Simulation summary

| Formula | Space group | Method | Density [g/cm³] | Mean distance to the nearest neighbour [Å] | Lattice constant a [Å] | Lattice constant b [Å] | Lattice constant c [Å] | Shortest distance from Pb to another atom [Å] |
|---|---|---|---|---|---|---|---|---|
| Hf2PbCaO6 | Amm2 | PBEsol | 8.697 | 2.120 | 4.085 | 8.047 | 8.135 | 2.456 |